- ferroelectric orthorhombic HfO2, (Y(Hf)–Vac(O)) defect complex, charge 0, spin 1/2, on the O site with 3 Hf at a mean 2.10 Å, about C1 symmetry, nucleus: O with 4 Hf at 2.09 to 2.33 Å, 2.2 Å from the atom with the most spin: DD-PBE0 on HSE06 geometries (remark: the electron may be partly the host's own) isotropic ¹⁷O HFCC -15.9 MHz, electron–nuclear dipolar coupling constant T for ¹⁷O (A∥ = A_iso + 2T) -4.84 MHz, local spin population from Voronoi analysis 0.075 electrons
- α-Al2O3 (R-3c), Si on Al's site next to Zn on Al's site, charge -1, spin 1/2, about C1 symmetry, nucleus: O with 1 Si at 1.74 Å and 3 Al at 1.88 to 2.09 Å, 1.74 Å from the atom with the most spin: r2SCAN on HSE06 geometries (remark: this charge is never the stable one; in a test radical the isotropic part was over 25% off the all-electron value) isotropic ¹⁷O HFCC -99.9 MHz, electron–nuclear dipolar coupling constant T for ¹⁷O (A∥ = A_iso + 2T) -7.40 MHz
- baddeleyite (ZrO2), Tc(Zr), charge -3, spin 1, about C1 symmetry, nucleus: O with 3 Zr at 2.06 to 2.14 Å, 3.06 Å from the atom with the most spin: HSE (remark: this charge is never the stable one; the ground state is unsure) isotropic ¹⁷O HFCC -2.58 MHz, electron–nuclear dipolar coupling constant T for ¹⁷O (A∥ = A_iso + 2T) -0.66 MHz, eQV_zz/h at the ¹⁷O nucleus 1.18 MHz, asymmetry parameter η 0.51, local spin population from Voronoi analysis 0.011 electrons, s-orbital spin population in the atom's PAW sphere 0.001 electrons